{"compound": "Ni4Cu5Ru3", "space_group": "P3m1", "method": "MACE-MPA-0 (machine-learned potential)", "remark": "without LO-TO splitting", "highest Γ-point phonon frequency [cm^-1]": 226}
{"compound": "YTaS₄", "space_group": "P2/m, No. 10", "method": "HSE06+D3(BJ)", "remark": "without LO-TO splitting", "highest Γ-point phonon frequency [cm^-1]": 371}
{"compound": "Nb₅VRhNi", "space_group": "Pmm2, No. 25", "method": "PET-OMat-S (machine-learned potential)", "remark": "without LO-TO splitting", "highest Γ-point phonon frequency [cm^-1]": 307}
{"compound": "TiIr₄Cu", "space_group": "F4̄3m, No. 216", "method": "GGA-PBEsol", "remark": "without LO-TO splitting", "highest Γ-point phonon frequency [cm^-1]": 314}